{"compound": "individual Co atom on the (211) surface of Mo", "method": "r2SCAN+rVV10", "remark": "this method missed its lab check on barriers; functionals disagree on its spin; the slab's magnetism may be an artefact", "hopping diffusion barrier in the easiest direction [eV]": 0.395, "hopping diffusion barrier in the second easiest direction [eV]": 1.447, "barrier for exchange with a surface atom [eV]": 1.593}
{"compound": "fluorinated bixbyite In2O3(111), with 3.4 bridging F per nm²", "system": "recoil ejection of F from the surface, kick along the outward normal to the F atom, which has 3 F-In bonds to the surface and lies 0.32 Å below the highest atom, 1.78 nm² cell at 0 K, one trajectory after a recoil of 6.236 eV", "method": "r2SCAN molecular dynamics", "magnetic moment within the F's atomic spheres (at 6.89 fs) [μB]": 0.00, "magnetic moment within the F's atomic spheres (at 14.51 fs) [μB]": 0.00, "magnetic moment within the F's atomic spheres (at 21.87 fs) [μB]": 0.00, "magnetic moment within the F's atomic spheres (at 32.48 fs) [μB]": 0.00, "magnetic moment within the F's atomic spheres (at 45.39 fs) [μB]": 0.39, "magnetic moment within the F's atomic spheres (at 57.8 fs) [μB]": 0.44}